Simulation summary

With r²SCAN+rVV10, we obtain for B19 VPt (No. 51) (+3.6% uniaxial deformation along [100]) (remark: doubtful: the average over energy may be far from the value at the Fermi level itself, and can even change the other way) a density of states within about 0.2 eV of the Fermi level of 0.997 states/eV per atom. Calculations on Cu2ZnSnS2Se2 (P1) with r²SCAN yield a hole mass (harmonic mean over directions) of 0.238 m_e.